At the r2SCAN+rVV10 level, the reaction SiH4(g) → SiH3* + H* (dissociative adsorption; SiH3 goes to the Al adatom and H to the N rest atom) at an adatom and the nearest rest atom (bare Al and bare N) on clean AlN(000-1)-2×2 with Al adatoms (1.00 nm² cell) shows a Bader charge of the reacting N atom at the transition state of -2.32 e, a Bader charge of the reacting Al atom at the transition state of 2.44 e, a Bader charge of the reacting Si atom at the transition state of 2.12 e and a Bader charge of the reacting H atom at the transition state of -0.12 e.
At the HSE06 level, a Si atom (bonded to 1 H at 1.53 Å and 4 O at 1.70 to 1.74 Å; bonded to the added H; 0.6 Å into the amorphous SiO2 from the interface) at interstitial H (charge -1; 0.8 Å into the amorphous SiO2 from the interface) in a stack of monoclinic HfO2(001) film on an amorphous SiO2 substrate (remark: one small model of the interface) shows an intrinsic-atomic-orbital (IAO) charge of Si (ground state) of 1.53 e.
According to LAK, GaNb4S8 (F-43m) (crystal structure from r2SCAN) has a mean Fermi velocity of 1.59 ×10⁵ m/s.
At the PBE0-D3(BJ)//ωB97X-D3(BJ) level, the gas-phase dissociative electron attachment e⁻ + TaCl2(OEt) → TaCl2 + OEt⁻ (remark: not checked against measurements; a ground state's spin is unsure) shows a thermochemical threshold energy at 0 K of 3.38 eV.
According to harmonic transition-state theory on optB88-vdW//rev-vdW-DF2, the elementary step Mo(NH3)(PF3)2* → Mo(NH2)(PF3)2* + H* on β-Mo2N(001) (Mo/N termination) (remark: the same calculation in rev-vdW-DF2 missed its lab check on barriers) has a log10 of the forward rate constant in s⁻¹ (200 °C) of 4.4, a log10 of the forward rate constant in s⁻¹ (300 °C) of 5.9, a log10 of the forward rate constant in s⁻¹ (400 °C) of 6.9 and a log10 of the backward rate constant in s⁻¹ (300 °C, per site at unit coverages) of 0.2.
At the PBE0-D3(BJ)//ωB97X-D3(BJ) level, F⁻ loss from gaseous BF3(thf) upon electron attachment to leave BF2(thf) (thf: tetrahydrofuran) (remark: not checked against measurements) shows a thermochemical threshold energy at 0 K of 4.00 eV.
According to PBEsol, the Σ21 (541)[-111] symmetric tilt grain boundary in bcc Mo (remark: not checked against measurements) has a work of separation of 4.72 J/m².
According to r2SCAN, an In atom (bonded to 5 O; 2.77 Å from the defect) at interstitial H (charge +1; as a hydroxyl; nearest metals Ga at 2.7 Å, In at 2.8 Å, In at 2.8 Å, In at 2.8 Å and Zn at 2.9 Å) in amorphous InGaZnO_x (In/Ga/Zn molar ratio 3/1/2) (remark: such values missed their lab check, which had only other elements; a learned potential made the glass; includes a lasting rearrangement of the glass) has a quadrupole coupling C_Q of ¹¹⁵In of 144 MHz and a field-gradient asymmetry η of 0.64.
According to r2SCAN, YNi4B (P6/mmm) (crystal structure from r2SCAN) has a product ρλ of resistivity and mean free path (constant mean free path, along a) of 24.6 ×10⁻¹⁶ Ω m², a product ρλ of resistivity and mean free path (constant mean free path, along c) of 9.27 ×10⁻¹⁶ Ω m² and a product ρλ of resistivity and mean free path (constant mean free path, from the conductivity's mean over directions) of 15.9 ×10⁻¹⁶ Ω m².
At the PBEsol ΔSCF on r2SCAN+rVV10 geometries level, a C atom (bonded to O and Mo, and to O of the surface) of intact adsorbed Mo(CO)6 on (111) surface of iridium with 25% of its fcc hollows occupied by oxygen in a 2×2 superstructure (θ = 0.98 nm⁻²) (remark: its lab check passed, but had no case like this; partly dissociated, with a bond stretched by over 18%; at best metastable, as a reacted form is lower; a bond of the surface opens) shows a core-level C 1s binding energy (from the Fermi level, calibrated to one measured line) of 286.83 eV.
At the r2SCAN+rVV10 level, an Sc_Al–V_N pair at the 180° domain wall lying in the (10-10) plane of wurtzite AlN (IDB* zigzag boundary, defect charge q = +1, at (0.333, 0.667, 0) and (0.667, 0.333, 0) in units of the non-polar parent's lattice vectors, sheet density of one defect per 93 Å², wall translated with a flat profile) (remark: not checked against measurements; uncorrected for its images' field, which can attract the wall) shows a barrier for the wall to step through the defect (easier direction) of 2.278 eV, a barrier for the wall to step through the defect (harder direction) of 2.377 eV, a highest overall climb for the wall to pass the defect (easier direction) of 3.373 eV and a highest overall climb for the wall to pass the defect (harder direction) of 3.397 eV.
At the transition-state theory on ωB97M-V//r2SCAN+rVV10 level, the reaction Cl* + H* → HCl(g) (recombinative desorption; both atoms leave one Si atom) with both atoms from the first of two neighbouring top atoms that aren't dimerised (SiH-Cl and SiH-H) on otherwise H-covered silicon(001)-2×1, strained by +1.5% in-plane (2.44 nm² surface cell) (remark: r2SCAN+rVV10 missed its lab check on barriers) shows a log10 of the rate constant of crossing the barrier in s⁻¹ (400 °C) of -8.0, a log10 of the rate constant of crossing the barrier in s⁻¹ (600 °C) of -2.9, a log10 of the rate constant of crossing the barrier in s⁻¹ (800 °C) of 0.2 and a log10 of the rate constant of crossing the barrier in s⁻¹ (1000 °C) of 2.4.
At the ωB97M-V//ωB97X-D3(BJ) level, gaseous MoBr3 (name: molybdenum tribromide) shows a ground-state spin multiplicity of 4.
At the r2SCAN+rVV10 level, a rhombohedral HfO2 (111) slab model (space group R3, No. 146, 5 cation layers, no substrate) (indexed on a 5.1 × 5.1 × 5.1 Å cell, at +1.5% biaxial strain, bare, faces named by its polarization as cut) (remark: not checked against measurements; the film left that phase as it relaxed, and what it became depends on the search) shows a mean bond length of O bound to 2 cations (at the polarization's negative face) of 1.99 Å, a mean Bader charge of O bound to 2 cations (at the polarization's negative face) of -1.25 e, a mean bond length of O bound to 3 cations (at the polarization's negative face) of 2.14 Å, a mean Bader charge of O bound to 3 cations (at the polarization's negative face) of -1.33 e, a mean bond length of O bound to 4 cations (at the polarization's negative face) of 2.19 Å and a mean Bader charge of O bound to 4 cations (at the polarization's negative face) of -1.33 e.
According to r2SCAN with HSE06 band edges, the Ag_i defect in A-La2O3 (remark: a lower state may be missing) has a zero phonon line (hole capture at charge -1) of 3.63 eV, a relaxation energy (hole capture at charge -1) of 0.95 eV, a mean phonon energy (hole capture at charge -1) of 46 meV, a classical barrier to nonradiative capture (hole capture at charge -1) of 1.90 eV and an emission width at 300 K (hole capture at charge -1) of 0.58 eV.
At the transition-state theory on ωB97M-V//r2SCAN+rVV10 level, the reaction N2H4(g) → NH2* + NH2* (dissociative adsorption; NH2 goes to the Ga atom and NH2 to the N atom) at two top atoms that surface each other across a trough (bare Ga and bare N) on clean GaN(10-10) (1.32 nm² cell) (remark: r2SCAN+rVV10 missed its lab check on barriers) shows a log10 of the rate of crossing the barrier in s⁻¹ (from the gas at 1 Torr, per free site, 700 °C) of -2.3, a log10 of the rate of crossing the barrier in s⁻¹ (from the gas at 1 Torr, per free site, 900 °C) of -1.4, a log10 of the rate of crossing the barrier in s⁻¹ (from the gas at 1 Torr, per free site, 1100 °C) of -0.7, a log10 of the rate constant of crossing the barrier in s⁻¹ (from the adsorbed state, 700 °C) of -0.5, a log10 of the rate constant of crossing the barrier in s⁻¹ (from the adsorbed state, 900 °C) of 2.1 and a log10 of the rate constant of crossing the barrier in s⁻¹ (from the adsorbed state, 1100 °C) of 4.0.
According to B2GP-PLYP-D3(BJ)//ωB97X-D3(BJ), gaseous Fe(CO)3⁻ (doublet, anion of: tricarbonyliron) (remark: a ground state's spin is unsure; spin-contaminated) has an electronic energy of the quartet relative to the doublet of -0.21 eV.
According to r2SCAN, vacancy-compensated Mn-doped Pca2₁ Hf0.5Zr0.5O2, Mn on 6.25% of cation sites and vacancies on 3.12% of O sites (unstressed, one Hf15Zr15Mn2O62 SQS, uniform polarization inversion, polar → tetragonal → reversed polar) (remark: not checked against measurements) has a switching barrier of 43.8 meV per formula unit, an energy of the reversed state relative to the start, with the dopants left in place of 23.0 meV per formula unit and a spontaneous polarization (half the charge switched along c) of 44.2 μC/cm².
According to HSE06-D3(BJ)//r2SCAN+rVV10, trichloro(cyclopentadienyl)hafnium adsorbed on methylated amorphous SiO2 (a model of SiOCH), with 2.8 Si-CH3 and 1.4 OH per nm² (1.45 nm² cell) (remark: not checked against measurements; one patch of a glass that a learned potential made; the slab may have a lower form) has a molecular adsorption energy (negative if bound) of -0.90 eV.
According to RPBE//r2SCAN+rVV10, the reaction SiH2* → SiH* + H* (decomposition of an adsorbed fragment; the group's H moves to a surface Ge atom that is two bonds from its site) bridging the two atoms of one dimer (Ge and Ge) on otherwise clean Ge(001)-2×1 under −1.5% in-plane strain (2.48 nm² surface cell) (remark: not checked against measurements) has a reaction energy of 0.35 eV.
At the PBE0-D3(BJ)/SMD//B3LYP-D4 with no outer waters level, the reaction of [Ru(CH3N5)(OH)(H2O)4]²⁺ with CH2N5⁻ in water to give [Ru(CH3N5)2(OH)2(H2O)2]⁺ and H2O (ligand, in any protonation state: 5-aminotetrazolate) (remark: the same calculation in ωB97M-V/SMD missed its lab check; the method's mean absolute error on like measurements is 8.8 log units) shows a log10 of the binding constant at 25 °C of 17.2.
According to HSE06 on r2SCAN+rVV10 geometries, planar-constrained hexagonal h-Al0.83Sc0.17N with 8.33% of the cations replaced by Lu (stress-free, Al36Sc8Lu4N48 SQS supercell, one configuration) (remark: not checked against measurements) has a highest filled level relative to the wurtzite phase's (aligned at the anions) of 1.36 eV and a lowest empty level relative to the wurtzite phase's (aligned at the anions) of -0.44 eV.
At the harmonic transition-state theory on rev-vdW-DF2 level, the reaction Rh(C2H5)F3* → RhF3* + C2H5* on Al/Rh-terminated RhAl(110) (remark: this method missed its lab check on barriers) shows a log10 of the forward rate constant in s⁻¹ (200 °C) of 0.3, a log10 of the forward rate constant in s⁻¹ (300 °C) of 2.5, a log10 of the forward rate constant in s⁻¹ (400 °C) of 4.1 and a log10 of the backward rate constant in s⁻¹ (300 °C, per site at unit coverages) of 12.2.
According to HISS + transition-state theory with r2SCAN prefactors, interstitial hydrogen in amorphous indium zinc oxide (In:Zn = 1:3) (S6 (153-atom structural model)) (remark: a learned potential made the glass; the activation energy is too high, to judge by measurements; the highest saddle's energy is only estimated) has an activation energy of the defect's diffusivity (charge +1, 100 to 400 °C) of 1.36 eV and a log10 of the diffusivity's Arrhenius prefactor in cm²/s (charge +1, 100 to 400 °C) of -1.8.
At the HSE06 ΔSCF on r2SCAN geometries level, an In atom (with a share of the trapped electrons; neighbours O at 2.11, 2.14, 2.32 and 2.47 Å; nearest metal Ga at 2.64 Å; 1.71 Å from the defect) at an O vacancy (charge 0; the missing O was bonded to 1 In and 2 Ga; nearest metals Ga at 1.6 Å, In at 1.7 Å, Ga at 2.5 Å, Zn at 3.0 Å and Ga at 3.5 Å) in low-density non-crystalline InGaZnO4 (mass density 5.53 g/cm³) (remark: not checked against measurements; a learned potential made the glass) shows a core-level In 3d binding-energy shift (relative to its element's mean in the defect-free film) of -0.23 eV.
At the PBE0-D3(BJ)//ωB97X-D3(BJ) level, the electron-attachment-induced cleavage of vapor-phase GeH2F2 into neutral GeH2F and the atomic fluorine anion (remark: not checked against measurements) shows a thermochemical threshold energy at 0 K of 2.14 eV.
According to r2SCAN, argon trapped by the scandium vacancy in Al3Sc (Pm-3m) (nearest neighbors of Ar: 12 Al) (remark: not checked against measurements; the small cell strains the interstitial, raising its energy) has a binding energy of interstitial Ar to the vacancy (positive if they attract, without zero-point energy) of 3.92 eV and a binding energy of interstitial Ar to the vacancy (positive if they attract, with zero-point energy) of 3.90 eV.
At the rev-vdW-DF2 level, the reaction SiH3Cl* → SiH3* + Cl* on Si-terminated C49-TiSi2(021) (axes a < c < b) (remark: not checked against measurements) shows a reaction energy (each species adsorbed separately) of -1.29 eV.
According to ωB97M-V/SMD//B3LYP-D4, the rupture of the Si–N bond of SiF3-NHSiH3 (a molecular model of silicon nitride) by a water molecule aided by the H2PO4⁻ anion under aqueous conditions (plus 3 explicit H2O, etchant conc. 1 M, proceeding associatively) (remark: this method missed its lab check) has an electronic energy of the reactant complex relative to the separated reactants of -34.3 kJ/mol, an electronic energy of the first transition state relative to the separated reactants (Si-O forms and 3 H transfers) of -26.7 kJ/mol, an electronic energy of the first intermediate relative to the separated reactants (adduct) of -75.4 kJ/mol, an electronic energy of the second transition state relative to the separated reactants (H transfer) of -44.1 kJ/mol, an electronic energy of the second intermediate relative to the separated reactants (adduct) of -80.6 kJ/mol and an electronic energy of the third transition state relative to the separated reactants (Si-O forms) of -61.2 kJ/mol.
At the one-shot HSE06 on r2SCAN+rVV10 orbitals and geometries level, a free-standing (210) slab of antipolar orthorhombic (Pbca) Hf0.5Zr0.5O2 with 8 cation layers (indices based on a 10.0 × 5.2 × 5.1 Å unit cell, layered Hf/Zr ordering, bare surfaces) (remark: not checked against measurements; the k-mesh can miss a band edge) shows an electron affinity (from the bulk band edge, face with the higher vacuum level) of 1.34 eV and an electron affinity (from the bulk band edge, face with the lower vacuum level) of 1.23 eV.
According to HSE06-D3(BJ)//r2SCAN+rVV10, the reaction O-H* + Ta(NMe2)5 → O-Ta(NMe2)4* + HNMe2 (first ligand exchange) on non-crystalline Ta2O5 with 4.7 surface OH per nm² (1.27 nm² surface cell) (remark: r2SCAN+rVV10 missed its lab check on barriers; no saddle was found; one patch of a glass that a learned potential made; the barrier from the intact adsorbed state is unknown) has an overall barrier (largest rise from any state to a later one, desorption included) of 0.86 eV.
At the r2SCAN+rVV10//rev-vdW-DF2 level, the reaction EtCpH* → (EtCp)* + H* on Al/Co-terminated CoAl(110) (EtCpH: 1-ethylcyclopentadiene) (remark: the same calculation in rev-vdW-DF2 missed its lab check; the slab's lower magnetic state isn't used) shows an activation barrier from the adsorbed reactant of 0.73 eV and an energy of the transition state relative to the gas-phase reactant of -1.66 eV.